| Crystal | Theory | Remark | Result |
|---|---|---|---|
| the reaction Si(CH3)2(OH)* → Si(CH3)(OH)* + CH3* on Mo(110) | r2SCAN+rVV10//rev-vdW-DF2 | the same calculation in rev-vdW-DF2 missed its lab check | activation barrier relative to the adsorbed reactant 0.52 eV |
| cyclo[C(CH2CH3)CH2CH2CH2CH]* → cyclo[C(CH2CH3)CH2CH2CHCH]* + H* on Ru(10-15) | RPBE//rev-vdW-DF2 | - | activation barrier relative to the adsorbed reactant 0.23 eV; energy of the activated complex relative to the reactant in the gas phase -0.27 eV |